{"formula": "Ta5NbC2N", "sg": "P1", "xc": "GGA-PBEsol", "remark": "doubtful: it includes the strain energy of another functional's geometry", "energy of mixing from Ta5NbN3 and Ta5NbC3 in the Cm structure [meV/atom]": -14.72}